1. BaAg2BiAs(100) surface (P4/nmm), 9.4 Å thin film: HSE06 workfunction 3.7 eV
2. Fe2CoNi3(100) surface (Cmmm), 5.2 Å thin film: r2SCAN+rVV10 workfunction 4.7 eV
3. Fe2CoB2(101) surface (P4/mbm), 6.3 Å thin film: BEEF-vdW workfunction 4.8 eV
4. Ir3Zn7(100) surface (C2/m), 20.0 Å thin film: r²SCAN workfunction 4.8 eV
5. rock-salt PbTe(110) surface, 6.8 Å thin film: PBEsol workfunction 4.5 eV [experiment: PbTe (cubic, Fm-3m): work function 5 eV (298 K)]
6. Ba3Zn2Ge4, (110) film, about 8 Å thick (on the ordered crystal's own axes), with Hg for the outermost Zn: r²SCAN workfunction 2.8 eV
7. B19 TiAu(100) surface, 18.4 Å thin film: HSE06 workfunction 4.2 eV
8. Hf4InSn(101) surface (P4/mcc), 4.3 Å thin film: HSEsol workfunction 4.2 eV
9. BaCuZn2(11-20) surface (R-3m), 4.3 Å thin film: r2SCAN+SOC workfunction 2.8 eV
10. Ni3GeSe4(100) surface (I-42m), 8.1 Å thin film: vdW-DF-cx workfunction 4.8 eV
11. AuCu2Zn (I4/mmm), (100) surface, 7.5 Å film: HSE06 workfunction 4.3 eV
12. Co2Ga2Sn(0001) surface (P-3m1), 4.9 Å thin film: LDA workfunction 5.0 eV
13. NaRhS2(11-20) surface (P-3m1), 3.6 Å thin film: r²SCAN (remark: doubtful) workfunction 5.1 eV
14. Fe2Co3Ni2(100) surface (C2/m), 11.5 Å thin film: r²SCAN workfunction 4.1 eV
15. LaBi2Sb2(001) surface (Cmcm), 7.1 Å thin film: r²SCAN workfunction 3.9 eV
16. Zr2VTe6, neutral Te vacancy (next to 2 V and 1 Zr) in a sheet, 27-atom supercell: r²SCAN workfunction 5.2 eV
17. Hf4ZrFe5 (P4/mmm), (110) surface, 8.8 Å film: PBEsol workfunction 4.3 eV
18. Y2Pd6Sb3(10-10) surface (P-62m), 13.1 Å thin film: PBEsol (remark: doubtful: the cells may differ in a second way, such as a distortion that only some of them made, so their differences needn't come from the stated change) workfunction 4.0 eV
19. Ta2Mo (C2/m), (100) surface, 8.0 Å film: N12 workfunction 3.7 eV
20. HfTiS2Se2 (Pm), sheet, 3 layers: rVV10 workfunction 5.7 eV
21. Ba5AuAg4(110) surface (P4/mmm), 8.5 Å thin film: r2SCAN+rVV10 workfunction 2.5 eV
22. Sc2AuAl3 (P63/mmc), (10-10) surface, 9.3 Å film: HSE06 workfunction 3.5 eV
23. Mg2Al2S2Se3, neutral Al-on-Mg antisite defect in a sheet, 36-atom supercell: HISS (remark: doubtful) workfunction 2.7 eV
24. SrMg2Cu2Sn2 (R-3m), (11-20) surface, 11.2 Å film: r²SCAN workfunction 3.9 eV
25. Mg2YGa4(001) surface (C2/c), 11.5 Å thin film: HSE06 workfunction 4.0 eV
26. Mg6Ga5Al(001) surface (Immm), 12.8 Å thin film: r²SCAN workfunction 3.8 eV
27. NiNbP2 (P63/mmc), (10-10) surface, 11.6 Å film: PBEsol workfunction 4.9 eV
28. Ni3Al(100) surface (Pmmn), 6.1 Å thin film: r2SCAN+rVV10 workfunction 5.1 eV
29. Mg2YNi(010) surface (Cmcm), 9.9 Å thin film: r²SCAN workfunction 2.9 eV
30. VRu3 (P63/mmc), (10-10) surface, 9.3 Å film: HSE06 workfunction 4.5 eV
31. YNi6Ge6(10-11) surface (P6/mmm), 11.5 Å thin film: r²SCAN workfunction 4.7 eV
32. Ti2MnTe6, Cl substituting for Te (next to 2 Mn and 1 Ti) in a sheet, 1 in 18: HSE06 (remark: doubtful) workfunction 5.2 eV